GGA-PBEsol gives MoCoB (space group Pnma) (r2SCAN structure, axes b < a < c) a mean Fermi velocity of 2.51 ×10⁵ m/s.

ωB97M-V//ωB97X-D3(BJ) predicts that gaseous YBr3 (name: yttrium tribromide) has a Br 4p share of the orbital emptied by vertical ionization of 100 % and a root-mean-square radius of the orbital emptied by vertical ionization of 2.8 Å.

r²SCAN-D4/SMD//B3LYP-D4 with no outer waters gives the aqueous half-reaction [RuF(OH)3(H2O)2] + H⁺ + e⁻ ⇌ [RuF(OH)2(H2O)3] (remark: the same calculation in ωB97M-V/SMD missed its lab check; the method's mean absolute error on like measurements is 0.26 V) a standard reduction potential vs SHE of -0.02 V.

RPBE gives S on the Ru site at the coincidence interface between RuAl(110) and N-terminated TiN(111) (A = 1.64 nm² per solute, coincidence lattice of 13:21 surface meshes, azimuthal rotation 11.3°, TiN strained by 1.7% and -1.2%) (remark: not checked against measurements; an idealized interface, with no sites tried inside the TiN) a segregation energy from a substitutional site in bulk RuAl (negative if bound) (most stable site) of -1.48 eV.

PBEsol on rescaled r²SCAN geometries predicts that a free-standing wire, 0.48 nm across and running along [110], of ruthenium monosilicide (space group Pm-3m, no. 221) (6 atoms per unit cell, composition Ru3Si3) (remark: this method missed its lab check on elements' work functions; counted from a Fermi level inside its gap) has a work function of 4.47 eV.

harmonic transition-state theory on RPBE//rev-vdW-DF2 predicts that the reaction Mo(NH2)(Cp)* → Mo(NH2)* + (Cp)* on Mo/N-terminated β-Mo2N(001) (remark: DFT didn't follow the whole path) has a log10 of the forward rate constant in s⁻¹ (200 °C) of -4.6, a log10 of the forward rate constant in s⁻¹ (300 °C) of -1.5, a log10 of the forward rate constant in s⁻¹ (400 °C) of 0.7 and a log10 of the backward rate constant in s⁻¹ (300 °C, per site at unit coverages) of 9.6.

transition-state theory with Eckart tunneling on r²SCAN-D4//ωB97X-D3(BJ) predicts that the ligand redistribution MoO2Br2(g) + SiCl4(g) → MoO2BrCl(g) + SiBrCl3(g) (remark: not checked against measurements) has a log10 of the rate constant in cm³ molecule⁻¹ s⁻¹ (100 °C, high-pressure limit) of -33.7, a log10 of the rate constant in cm³ molecule⁻¹ s⁻¹ (200 °C, high-pressure limit) of -29.8, a log10 of the rate constant in cm³ molecule⁻¹ s⁻¹ (300 °C, high-pressure limit) of -27.2 and a log10 of the rate constant in cm³ molecule⁻¹ s⁻¹ (400 °C, high-pressure limit) of -25.3.

HSE06 hybrid DFT gives the Mo_i defect in wurtzite indium nitride (remark: the guest may have taken a host atom's site; this charge state isn't settled) a distance from the Mo atom to its nearest neighbour, N (charge +6) of 1.83 Å.

harmonic transition-state theory on rev-vdW-DF2 gives AlClF2* → AlF2* + Cl* on the Al-terminated Al3Ta(110) surface (remark: this method missed its lab check on barriers) a log10 of the forward rate constant in s⁻¹ (200 °C) of 5.1, a log10 of the forward rate constant in s⁻¹ (300 °C) of 6.5, a log10 of the forward rate constant in s⁻¹ (400 °C) of 7.5, a log10 of the backward rate constant in s⁻¹ (300 °C, per site at unit coverages) of 11.9 and a log10 of the reaction probability per collision from the gas (300 °C) of 0.0.

RPBE//rev-vdW-DF2 predicts that CH3-covered Si-terminated CoSi2(111) (1.12 nm² surface supercell) (remark: not checked against measurements; the surface itself rearranges; at best metastable in rev-vdW-DF2; a forced packing, past saturation; the thin slab's top layer has slid) has a mean adsorption energy per adsorbate (negative if bound) (11.7 per nm²) of -1.00 eV.

PBE0-D3(BJ)/SMD//B3LYP-D4 gives the GeH2(OH)-SnH3 + H2O2 reaction in water (Ge–Sn bond oxidation, cluster model of GeSn) (oxidation by a one-step mechanism, 1 mol dm⁻³ etchant, 3 explicit water molecules added) (remark: this method missed its lab check; the change with temperature is unreliable; B3LYP-D4 and ωB97M-V disagree, so the saddle may be misplaced) a log10 of the Eyring rate per bond in s⁻¹ (80 °C, 1 mol/L of etchant) of -7.4.

PBEsol on r²SCAN geometries predicts that one impact of a neutral 25 eV H atom on bare monoclinic HfO2(-111) (incident along the normal, on a line that passes 0.80 Å from O 1.2 Å below the top and 1.59 Å from Hf 1.2 Å below the top, slab at 0 K, at the moment of the greatest force on the projectile) (remark: not checked against measurements; one trajectory, not a mean) has a potential energy (relative to the slab at rest and the projectile far away) of 8.47 eV.